formula & case & method & remark & result \\
\hline
one additional F atom incorporated in an amorphous Ti₄₂Si₈N₅₀ matrix & in one cell, at the most stable site, with nearby atoms Si 1.69, Ti 2.29, N 2.55 Å away, without zero-point energy & RPBE on rescaled r2SCAN geometries & not checked against measurements; a most stable site has a host atom moved to another place, and a lower one may have been missed; a learned potential made the glass & dissolution energy per atom from gaseous F₂ at the most stable site -4.11 eV \\
an extra O atom in amorphous W64B20N16 & in one cell, at the most stable site, with nearby atoms W 1.99, W 2.19, W 2.21, W 2.27 Å away, without zero-point energy & r²SCAN & not checked against measurements; a most stable site has a host atom moved to another place, and a lower one may have been missed; a learned potential made the glass & dissolution energy per atom from gaseous triplet O₂ at the most stable site -2.70 eV \\